First-principles data

TaWMoN3 in R3, +1.5% uniaxial strain along [0001], other dimensions held
functional: OFR2
calculated electronic band gap: 0.00 eV

rhombohedral CoNi4 in R-3m
functional: r²SCAN-L
calculated electronic band gap: 0.00 eV